Computed values

- rhombohedral LaAlO3 in R-3c, vacancy of Al, net spin 1 μB at charge 0 and 0 μB at charge -1: DD-r2SCAN (remark: the same atoms are lower as another defect; one charge is never the lowest (negative U)) (0/−) level relative to the valence band maximum 1.60 eV, (0/−) level's depth below the conduction band minimum 4.65 eV
- near-interface Ga dangling bond with three As back-bonds at Al$_2$O$_3$/In$_{0.5}$Ga$_{0.5}$As(110), 1.2 Å into the In0.5Ga0.5As from interface 1, the upper (110) face of In0.5Ga0.5As against Al2O3, total charge 0, reaction: Ga• + NH3 → Ga-NH2 + H: r²SCAN (remark: one path at one site in one model; the released atom ends up bonded, not free; only H's modes are counted; not checked against measurements) ZPE(TS) − ZPE(initial state), H isotope -0.198 eV, ZPE correction to the forward barrier (D) -0.140 eV, ZPE correction to the reverse activation energy (H) -0.071 eV, zero-point vibrational energy correction to the reverse activation barrier, deuterium isotope -0.050 eV, reaction ZPE change, products minus reactants, with ¹H -0.127 eV, ΔE$_{ZPE}$ (reaction, D) -0.090 eV